First-principles data

We ran r2SCAN meta-GGA on Sc₃IrAu₂ (No. 123) and found that its reflectance (450 nm) is 28 %, its reflectance (550 nm) is 35 %, its reflectance (633 nm) is 52 % and its reflectance (650 nm) is 55 %.
When PdCuAg (Cmcm) is calculated with r2SCAN meta-GGA, the reflectance (450 nm) is 55 %, the reflectance (550 nm) is 56 %, the reflectance (633 nm) is 60 % and the reflectance (650 nm) is 61 %.
We ran r²SCAN+rVV10 on HgH₂F₃ (No. 11) and found that its mean Bader charge (Hg) is 0.76 e, its mean Bader charge (H) is 0.75 e and its mean Bader charge (F) is -0.76 e.
We ran r²SCAN+rVV10 on Rb₄Sm₃NpS₈ (No. 166) and found that its electron density of states mass is 0.56 m_e, its effective density of conduction states at 300 K is 1.1e+19 per cm³, its distance to the next conduction band of its spin is 0.02 eV, its distance to the conduction bottom of the other spin is 0.12 eV, its hole mass is 2.2 m_e and its hole density of states mass is 2.7 m_e.
When Pt₄Ge₂Bi₃ (No. 12) is calculated with r2SCAN meta-GGA, the energy of formation is -0.26 eV/atom.
When SrZn2GaAl (I4mm) is calculated with r2SCAN meta-GGA, the electrons per atom (filled shells, Zn 3d) is 10, the band centre from the Fermi level (filled shells, Zn 3d) is -7.41 eV, the electrons per atom (filled shells, Ga 4s) is 1.5, the band centre from the Fermi level (filled shells, Ga 4s) is -6.37 eV, the electrons per atom (filled shells, Ga 4p) is 3.2 and the band centre from the Fermi level (filled shells, Ga 4p) is -2.28 eV.
We ran r2SCAN meta-GGA on ScTiAl4 (F-43m) and found that its site moments (Sc) is 0.05 μB, its site moments (Ti) is 0.85 μB and its site moments (Al) is -0.03 μB.
We ran r2SCAN meta-GGA on Fr₂AsOF₅ (No. 107) and found that its elastic constant (C11) is 24.9 GPa, its elastic constant (C12) is 13.8 GPa, its elastic constant (C13) is 14.1 GPa, its elastic constant (C33) is 25.1 GPa, its elastic constant (C44) is 6.2 GPa and its elastic constant (C66) is 5.6 GPa.
When BaZnGa (No. 2) is calculated with r2SCAN meta-GGA, the interband ε2 (3 eV) is 15 and the interband ε2 (5 eV) is 4.5.
We ran r2SCAN meta-GGA on Sr₂AlTiS₅ (No. 36) and found that its gap slope with pressure is -17.0 meV/GPa, its calculated gap slope with log volume is 0.88 eV, its calculated least direct gap slope with log volume is 0.92 eV, its log moment slope with log volume is 0.17 and its hydrostatic bulk modulus is 52.1 GPa.
We ran r²SCAN+U on MnRhSbO₆ (No. 163) and found that its density is 6.38 g/cm³.
When B2 CaCd (Pm-3m) is calculated with r2SCAN meta-GGA, the permittivity at 633 nm (ε1) is 0.60 and the permittivity at 633 nm (ε2) is 6.5.